Calculated properties

- gadolinium bismuth tin oxide Gd3BiSn4O14 (R-3m): r²SCAN Bi 6p orbital occupancy per atom 1.2, DOS-weighted average of E − E_VBM over occupied Bi 6p states -3.50 eV, Sn 5s orbital occupancy per atom 0.7, DOS-weighted average of E − E_VBM over occupied Sn 5s states -6.22 eV, Sn 5p orbital occupancy per atom 0.9, DOS-weighted average of E − E_VBM over occupied Sn 5p states -3.67 eV
- NdNi2Sn2 (P4/nmm): r²SCAN Nd 5d orbital occupancy per atom 2.3, centre of gravity of the occupied Nd 5d states with respect to the Fermi energy -2.32 eV, Ni 3d orbital occupancy per atom 8.9, centre of gravity of the occupied Ni 3d states with respect to the Fermi energy -1.77 eV, Sn 5s orbital occupancy per atom 1.4, centre of gravity of the occupied Sn 5s states with respect to the Fermi energy -7.85 eV